According to PBE0-D3(BJ), gaseous Nb(NtBu)(OEt)3 has an electric dipole moment of 1.93 D, an E(HOMO) of -7.08 eV, a calculated HOMO–LUMO gap of 6.77 eV, a ZPE of 886.0 kJ mol⁻¹, an entropy at 298 K and standard pressure of 638 J/(mol K) and a harmonic vibrational frequency of the most intense IR band of 1152 cm⁻¹.
According to ωB97M-V without VV10//ωB97X-D3(BJ), gaseous Mo(CO) (name: carbonylmolybdenum) has a μ of 4.24 D.
According to ωB97M-V without VV10//ωB97X-D3(BJ), gaseous TiCpBr (name: bromo(cyclopentadienyl)titanium) has a μ of 3.59 D.
According to ωB97X-D3(BJ), gaseous TaH(SiH3NC(CH3)3)(N(CH3)2)3 has a dipole moment μ of 2.35 D.
According to PBE0-D3(BJ), gaseous V(tBu)Cl3 has an electric dipole moment of 4.50 D, an E(HOMO) of -7.36 eV, a calculated HOMO–LUMO gap of 3.84 eV, a ZPE of 326.9 kJ mol⁻¹, an entropy at 298 K and standard pressure of 462 J/(mol K) and a harmonic vibrational frequency of the most intense IR band of 471 cm⁻¹.
According to PBE0-D3(BJ), gaseous InCl2(O2CH) has an electric dipole moment of 2.20 D, an E(HOMO) of -9.30 eV, a calculated HOMO–LUMO gap of 6.99 eV, a ZPE of 68.8 kJ mol⁻¹, an entropy at 298 K and standard pressure of 374 J/(mol K) and a harmonic vibrational frequency of the most intense IR band of 1608 cm⁻¹.
At the scalar-relativistic r²SCAN level, a neutral Y atom interacting with a neutral Lu atom in vacuum (lowest electronic state found, positive if the Lu end is positive) shows a dipole moment at a separation of 0.35 Å of -1.98 D, a dipole moment at a separation of 0.4 Å of -0.23 D, a dipole moment at a separation of 0.45 Å of 2.88 D, a dipole moment at a separation of 0.5 Å of -0.38 D, a dipole moment at a separation of 0.6 Å of -1.88 D and a dipole moment at a separation of 0.7 Å of -2.00 D.
At the ωB97M-V without VV10//ωB97X-D3(BJ) level, gaseous HfCl3(OAc) (name: (acetato)trichlorohafnium) shows a μ of 4.67 D.
At the ωB97X-D3(BJ) level, gaseous TiCpCl3 shows a dipole moment μ of 4.82 D.
According to scalar-relativistic r²SCAN, an isolated pair of neutral Li and F atoms (lowest electronic state found, positive if the F end is positive) has a dipole moment at a separation of 0.6 Å of 3.25 D, a dipole moment at a separation of 0.7 Å of 0.74 D, a dipole moment at a separation of 0.8 Å of -1.57 D, a dipole moment at a separation of 0.9 Å of -2.93 D, a dipole moment at a separation of 1 Å of -3.68 D and a dipole moment at a separation of 1.1 Å of -4.21 D.
At the scalar-relativistic r²SCAN level, a neutral Cs atom interacting with a neutral Ta atom in vacuum (lowest electronic state found, positive if the Ta end is positive) shows a dipole moment at a separation of 1.5 Å of -0.64 D, a dipole moment at a separation of 1.6 Å of -0.77 D, a dipole moment at a separation of 1.8 Å of -1.46 D, a dipole moment at a separation of 2 Å of -2.77 D, a dipole moment at a separation of 2.2 Å of -5.48 D and a dipole moment at a separation of 2.4 Å of -5.50 D.
At the ωB97M-V without VV10//ωB97X-D3(BJ) level, gaseous IrCl(NH2) (name: amidochloroiridium) (remark: a ground state's spin is unsure) shows a μ of 3.76 D.
At the ωB97X-D3(BJ) level, gaseous Mo(OSiH2OSiH2OH)(OH)F4 shows a dipole moment μ of 4.66 D.
At the ωB97M-V without VV10//ωB97X-D3(BJ) level, gaseous InMe2I (name: iododimethylindium) shows a μ of 3.34 D.
At the ωB97M-V without VV10//ωB97X-D3(BJ) level, gaseous Si(nBu)Cl2 (name: butyldichlorosilicon) shows a μ of 2.42 D.
According to ωB97M-V without VV10//ωB97X-D3(BJ), gaseous Ga(NH2)3 (name: triamidogallium) has a μ of 0.54 D.
At the ωB97X-D3(BJ) level, gaseous Ru(cyclo[CH2CHCHCHCHCH])(cymene) (cymene: p-cymene) shows a dipole moment μ of 1.97 D.
According to PBE0-D3(BJ), gaseous Al(N(CH3)2)2(EtCp) has a dipole moment μ of 1.29 D, a HOMO energy (E_HOMO) of -5.54 eV, a calculated HOMO-LUMO gap of 5.30 eV, a zero-point energy of 802.4 kJ mol⁻¹ and an entropy S°(T) at T = 298 K of 544 J/(mol K).
According to PBE0-D3(BJ), gaseous Ga(iPr)Cl2 has an electric dipole moment of 3.28 D, an E(HOMO) of -8.13 eV, a calculated HOMO–LUMO gap of 6.88 eV, a ZPE of 251.6 kJ mol⁻¹, an entropy at 298 K and standard pressure of 404 J/(mol K) and a harmonic vibrational frequency of the most intense IR band of 424 cm⁻¹.
According to scalar-relativistic r²SCAN, an isolated pair of neutral Kr and Ru atoms (lowest electronic state found, positive if the Ru end is positive) has a dipole moment at a separation of 2.4 Å of -2.84 D, a dipole moment at a separation of 2.6 Å of -2.38 D, a dipole moment at a separation of 2.8 Å of -1.91 D, a dipole moment at a separation of 3 Å of -1.47 D and a dipole moment at a separation of 3.25 Å of -1.01 D.
At the ωB97M-V without VV10//ωB97X-D3(BJ) level, gaseous GeHMe2 (name: hydridodimethylgermanium) shows a μ of 0.75 D.
According to ωB97M-V without VV10//ωB97X-D3(BJ), gaseous CoF2(OH) (name: difluoro(hydroxo)cobalt) has a μ of 2.31 D.
According to ωB97M-V without VV10//ωB97X-D3(BJ), gaseous GeCl4(py) (name: tetrachloro(pyridine)germanium) has a μ of 7.26 D.
At the ωB97M-V without VV10//ωB97X-D3(BJ) level, gaseous Mo(C4H6)(CO) (name: (butadiene)(carbonyl)molybdenum) shows a μ of 3.50 D.